First-principles data

formula, space group, case, theory, "minimum eigenvalue of the elastic dipole tensor P(q = -1), electron chemical potential at the VBM (positive for a defect that expands the host) [eV]", "middle eigenvalue of the elastic dipole tensor, charge state -1, EF at the valence band maximum (positive for lattice expansion) [eV]", "P1 in the -1 charge state for EF = Ev (elastic dipole principal values ordered P1 ≥ P2 ≥ P3, positive for dilatation of the crystal) [eV]"
diamond-cubic Ge, Fd-3m, "O on Ge's site, in its lowest form at each charge", DD-r2SCAN, -12.7, -5.1, 3.0